DFT results

W self-diffusion along the Σ7 (321)[-111] symmetric tilt grain boundary in bcc W by r2SCAN (remark: this method missed its lab check) -> Em of the W vacancy along [-111] 1.67 eV, Em of the W vacancy along [1-45] 1.84 eV, Em(W_i) along [-111], self-interstitial 0.72 eV, Em(W_i) along [1-45], self-interstitial 3.75 eV